Calculated properties

ZrO<sub>2</sub> (Pca2₁) doped with Ce at 6.25% of the cation sublattice ((111) film, +3% biaxial strain, Zr<sub>30</sub>Ce<sub>2</sub>O<sub>64</sub> SQS cell, homogeneous polarization switching via the tetragonal phase) was studied in LDA (remark: not checked against measurements; probably an upper bound; the tetragonal structure is distorted), where its polarisation switching barrier equals 11.2 meV per formula unit. One Kr atom in amorphous organosilicate dielectric (SiCOH) averaging 0.33 methyl groups per silicon atom (simulated as Si<sub>30</sub>C<sub>10</sub>O<sub>55</sub>H<sub>30</sub>) (in the limiting constriction of one cell, whose centre lies 1.23 Å from the nearest atom of the undistorted network, shortest contact 2.73 Å for Kr···H) was studied in r²SCAN+rVV10 (remark: the glass is a bond-switching model), where its hop length equals 6.9 Å, its maximum net displacement of a glass atom in the jump over the barrier equals 2.5 Å, its E<sub>TS</sub> − E(shallower site) for that single hop at coarser settings equals 0.16 eV and its diffusion barrier of that individual hop from its more stable site, with coarser settings equals 1.04 eV. the C54 TiSi2(001) / fcc Rh(111) junction (listed from the bottom up, matched at 1:3 surface cells, strained by up to 1.3%, close-packed rows parallel, with a the shortest axis and c the longest) was studied in r2SCAN (remark: an idealized interface), where its interlayer spacing (between the lower TiSi2 and the upper Rh) equals 2.00 Å, its minimum Si–Rh separation between the underlying TiSi<sub>2</sub> and the overlying Rh equals 2.33 Å and its minimum Ti–Rh separation between the underlying TiSi<sub>2</sub> and the overlying Rh equals 2.52 Å. An O atom (bonded to 2 In and 1 Zn; 2.76 Å from the defect) at an O vacancy holding two H (charge +2; as one H on metal and a hydroxyl; the missing O was bonded to 4 In; nearest metals In at 2.1 Å, In at 2.3 Å, In at 2.6 Å, In at 2.6 Å and In at 3.3 Å) in amorphous mixed oxide of indium, gallium and zinc in the atomic proportions 4:2:3 was studied in LAK on r²SCAN geometries (remark: such values missed their lab check; a learned potential made the glass), where its nuclear quadrupole coupling constant C_Q of ¹⁷O equals 4.68 MHz. Within TASK on r²SCAN geometries, C2/m β-Ga<sub>2</sub>O<sub>3</sub> with 4.17% Y-for-Ga substitution (1.6×10²¹ dopants per cm³) (neutral dopant in a periodic supercell, site coordinated by 6 O, undoped r2SCAN lattice parameters, C<sub>s</sub> site symmetry, without SOC) (remark: not checked against measurements) is found to have a number of free charge carriers in the host bands per impurity atom of 0.00. formation of the PF<sub>3</sub>⁻ fragment ion from gas-phase IrH(PF<sub>3</sub>)<sub>3</sub>⁻ by neutral loss of IrH(PF<sub>3</sub>)<sub>2</sub> was studied in ωB97M-V//ωB97X-D3(BJ) (remark: not checked against measurements), where its 0 K dissociation energy equals 4.66 eV. Within transition-state theory with Eckart tunneling on PW6B95-D3(BJ)//ωB97X-D3(BJ), the formation of Mo(SiH<sub>2</sub>ClO)ClF<sub>4</sub> from MoOF<sub>4</sub> and SiH<sub>2</sub>Cl<sub>2</sub> via gas-phase addition (remark: not checked against measurements; may be far slower at low pressure) is found to have a log₁₀ of the rate coefficient in cm³ molecule⁻¹ s⁻¹ at 100 °C in the high-pressure limit of -30.1, a log₁₀ of the rate coefficient in cm³ molecule⁻¹ s⁻¹ at 200 °C in the high-pressure limit of -26.9, a log₁₀ of the rate coefficient in cm³ molecule⁻¹ s⁻¹ at 300 °C in the high-pressure limit of -24.8 and a log₁₀ of the rate coefficient in cm³ molecule⁻¹ s⁻¹ at 400 °C in the high-pressure limit of -23.2. An ordered monolayer of the alkene C13H26 (Si-H* + R-CH=CH2 → Si-CH2CH2R*, R = undecyl) on (2×1)-reconstructed Si(100) surface with each dimer atom capped by a single H (2-molecule cell, 3.38 molecules/nm²) was studied in r²SCAN+rVV10 on rev-vdW-DF2 geometries (remark: this kind of calculation missed its lab check; such changes were mostly too negative), where its ΔΦ (vacuum level shift, no band bending) equals -0.62 eV. Within PBE0-D3(BJ)//ωB97X-D3(BJ), the gas-phase ion-pair formation e⁻ + InCl2(NMe3) → InCl(NMe3)⁺ + Cl⁻ + e⁻ (remark: not checked against measurements) is found to have a thermodynamic threshold energy at 0 K of 6.59 eV. SiCl<sub>2</sub>CH<sub>3</sub> on the mixed silicon/titanium-terminated Ti<sub>5</sub>Si<sub>3</sub> (0001) surface was studied in optB88-vdW//rev-vdW-DF2 (remark: the same calculation in rev-vdW-DF2 missed its lab check; the program warned about an electronic state), where its energy of formation from CH<sub>4</sub>(g), SiH<sub>4</sub>(g), HCl(g) and H<sub>2</sub>(g) equals -3.99 eV. The F–vacancy complex (F<sub>O</sub>–V<sub>O</sub>) in low quartz (SiO<sub>2</sub>) (charge -1, atom: Si with 3 O at 1.68 to 1.75 Å, 1 F at 1.72 Å and 1 Si at 2.37 Å, 1.2 Å from the defect) was studied in r2SCAN, where its net Bader charge on Si in the ground state equals 2.89 e and its defect-induced change in the Bader charge on silicon equals -0.34 e. Off-center O on Ni's site in Ni2Si (space group Pnma) (the 4c Ni site whose nearest neighbor is Si at 2.29 Å) was studied in r2SCAN (remark: not checked against measurements), where its relative formation energy of O (most stable site = 0) under extreme Ni-rich conditions, at which a native defect forms at no energy cost equals 0.25 eV, its relative formation energy of O (most stable site = 0) under extreme Si-rich conditions, at which a native defect forms at no energy cost equals 0.17 eV and its ΔE<sub>f</sub> relative to the most stable O site (midpoint chemical potentials) equals 0.17 eV. Within harmonic transition-state theory on optB88-vdW//rev-vdW-DF2, the dissociation step CO(a) → C(a) + O(a) on Ir(111) with a pre-existing adlayer of 3.9 C atoms per nm² (cell cross-section 1.03 nm^2) (remark: the same calculation in rev-vdW-DF2 missed its lab check on clean surfaces' barriers; the barrier may be too high, as the path starts above the reactants' lowest state; the search may have missed a lower arrangement of the layer) is found to have a log10 k<sub>f</sub>(200 °C) in s⁻¹ of -29.2, a log10 k<sub>f</sub>(300 °C) in s⁻¹ of -22.0, a log10 k<sub>f</sub>(400 °C) in s⁻¹ of -16.9, a 300 °C reverse rate constant per site at unit coverages, log10(k/s⁻¹) of -0.1 and a base-10 logarithm of the reaction probability per incident gas molecule at 300 °C, if not blocked by the layer of -21.1. Within r2SCAN, an unsupported (110) film with a thickness of 0.67 nm, made of W (space group Im-3m) (3 layers of atoms, upper face decorated with ordered hydrogen adatoms (7 nm⁻²), J ∥ [1-1-1], T = 300 K) (remark: not checked against measurements) is found to have a G<sub>ball</sub>/W of 9.82 G₀/nm, a ballistic conductance per unit area of 1.13 ×10¹⁵ S/m², a Sharvin conductance per unit area relative to the bulk value of 1.36, a fraction of bulk conductivity at the same constant scattering time of 0.916 and a ballistic conductance normalized to the clean-film value in the same crystallographic direction of 0.842. Within ωB97M-V/SMD//B3LYP-D4, Si-O bond breaking by H2O, with assistance from H<sub>3</sub>PO<sub>4</sub>, in the water-solvated Si(OH)F<sub>2</sub>-OSi(OH)<sub>3</sub> cluster model of SiO<sub>2</sub> (plus 3 explicit H2O, etchant conc. 1 M, proceeding associatively) (remark: this method missed its lab check; the change with temperature is unreliable) is found to have a largest free energy barrier at 80 °C measured from the reactants or any preceding minimum of 69.9 kJ/mol, a log10 of the per-bond transition state theory rate in s⁻¹ at 80 °C in 1 M etchant of 2.5, a largest free energy barrier at 160 °C measured from the reactants or any preceding minimum of 89.3 kJ/mol and a log10 of the per-bond transition state theory rate in s⁻¹ at 160 °C in 1 M etchant of 2.2. Interstitial N in α-Al<sub>2</sub>O<sub>3</sub> (charge 0, spin 1/2, about C1 symmetry, nucleus: O with 4 Al at 1.86 to 1.99 Å, 2.52 Å from the atom with the most spin) was studied in r²SCAN on HSE06 geometries, where its oxygen-17 quadrupole coupling constant (QCC) equals 2.07 MHz and its spin density integrated over the atom's Voronoi cell equals 0.011 electrons. Within transition-state theory on r²SCAN+rVV10, the reaction HfI4 → HfI3* + I* at a full inhibitor layer of butylphosphonic acid (bound by BuPO3H2 → PC4H10O3* + ½ H2; 5.7 per nm²) on pristine Ru(0001) (lateral cell area 1.57 nm², under 10 Pa of gas) (remark: not checked against measurements; from a constrained structure, not a true saddle; the inhibitors move aside, over an unknown barrier; the reference layer relaxed to a lower form; with estimated vibrations) is found to have a log10 of the attempt frequency for reaction from the adsorbed state in s⁻¹ at 250 °C of 12.4 and a log10 of the forward rate constant from the adsorbed state (s⁻¹) at 250 °C of -50.0. Se-site H in free-standing InSe single layer was studied in rev-vdW-DF2, where its equilibrium charge state at midgap equals 1 e. Within PBEsol, perovskite SrTiO<sub>3</sub> with 1 Al and 1 Nb both substituting for Ti per 8 formula units (lowest in energy of the configurations tested, no applied stress, space group Pm, referred to pseudocubic axes a ≤ b ≤ c) (remark: the same calculation in PBEsol on the r2SCAN+rVV10 structure missed its lab check) is found to have a high-frequency dielectric constant along a of 5.78, a high-frequency relative permittivity ε<sub>∞</sub> in the b direction of 5.78 and an ε^∞_cc of 5.92. the gas-phase reaction TaF3 → TaF2 + F was studied in a collision-limit estimate on ωB97M-V//PBE0-D3(BJ) (remark: not checked against measurements; may be wrong, to judge by measurements; a ground state's spin is unsure), where its log10 of an upper bound on the high-pressure rate constant in s⁻¹ at 200 °C equals -52.8, its log10 of an upper bound on the high-pressure rate constant in s⁻¹ at 300 °C equals -40.6 and its log10 of an upper bound on the high-pressure rate constant in s⁻¹ at 400 °C equals -32.1. gaseous Hf(NEtMe)2 (name: bis(ethylmethylamido)hafnium) was studied in PBE0-D3(BJ)//ωB97X-D3(BJ) (remark: not checked against measurements), where its vertical ionisation energy (VIE) equals 5.81 eV and its IE_ad (rearranged cation structure) equals 5.07 eV. the asymmetric 78.6° tilt grain boundary about [110], (0 0 1)/(-7 7 2) in bcc Mo was studied in r2SCAN, where its ΔV/A equals 0.21 Å and its minimum Mo–Mo separation equals 2.43 Å. gaseous Si(O)Me (name: methyloxosilicon) was studied in CCSD(T)//ωB97X-D3(BJ) (remark: not checked against measurements), where its vertical ionisation energy (VIE) equals 8.83 eV, its adiabatic IP equals 8.14 eV, its EA_v equals 1.65 eV, its AEA equals 1.94 eV and its E(neutral) − E(anion) at the anion's equilibrium geometry equals 2.07 eV. Within r²SCAN+rVV10//rev-vdW-DF2, CHOH(ads) → HCO(ads) + H(ads) on Al<sub>3</sub>Sc(111) with mixed Al/Sc termination (remark: the same calculation in rev-vdW-DF2 missed its lab check) is found to have a transition-state energy relative to the adsorbed reactant of 0.77 eV.